First-principles data

compound & space group & theory & remark & ΔH_f [eV/atom] \\
\hline
titanium orthosilicate & #82 & SevenNet-l3i5 (machine-learned potential) & - & -2.90 \\
AlBiFeLaO6 & #146 & TPSS & not the ground state; doubtful: it includes the strain energy of another functional's geometry & -2.26 \\
LuZnGa2 & P4/mmm & WC & - & -0.47 \\
Cu2GaScTe4 & #82 & mBEEF & doubtful: it includes the strain energy of another functional's geometry & -0.53 \\
Au4RhSc & #12 & LDA & - & -0.42 \\
HfTi2FeOs2Al6 & Imm2 & r²SCAN & - & -0.47 \\
Sc2TiZn3 & #65 & MACE-MPA-0 (machine-learned potential) & - & -0.29 \\
NaLiBe2P2 & P-3m1 & optB86b-vdW & - & -0.55 \\
HfSi6VW & #42 & r2SCAN+SOC & - & -0.28 \\
GePdTa & #189 & PET-OMat-S (machine-learned potential) & - & -0.34 \\
GeLu3S2 & #164 & SG4 & - & -1.56 \\
In2GeF4 & I4/mmm & LDA & - & -2.05 \\